Calculated properties

crystal; space group; system; functional; elastic strain energy [meV per atom]; mean in-plane normal stress in the tension-positive convention [GPa]
Mg2AsCl; P3m1, no. 156; biaxially strained by -2.4% in the (0001) plane; DFT-PBE; 9.622; -2.614